When Al2O3 in R-3c (corundum-type structure, in compression along [2-1-10], other stresses relaxed) is calculated with r²SCAN, the compressive true stress σ_true at 12% compressive strain is 45.2 GPa, the compressive true stress σ_true at 13% compressive strain is 45.1 GPa and the compressive true stress σ_true at 14% compressive strain is 37.1 GPa.
When N4Si3 in P63/m, hexagonal (β-Si3N4-type structure, in compression along [2-1-10], other stresses relaxed) is calculated with GGA-PBEsol, the compressive true stress σ_true at 12% compressive strain is 29.1 GPa, the compressive true stress σ_true at 13% compressive strain is 28.4 GPa and the compressive true stress σ_true at 14% compressive strain is 30.2 GPa.